r2SCAN predicts that dissolved Nb in RuAl [Pm-3m] (rich limits set by the pure elements or spontaneous vacancies, ignoring other compounds) (remark: this method missed its lab check; this route is in doubt) has an equilibrium activation energy for diffusion by the Ru vacancy mechanism, relative to its most stable site (Ru-rich limit) of 6.10 eV, a Q (V_Al mechanism, equilibrium, Ru-rich, from the most stable site) of 6.25 eV, a Q (V_Ru mechanism, equilibrium, Al-rich, from the most stable site) of 2.45 eV and an equilibrium activation energy for diffusion by the Al vacancy mechanism, relative to its most stable site (Al-rich limit) of 8.30 eV.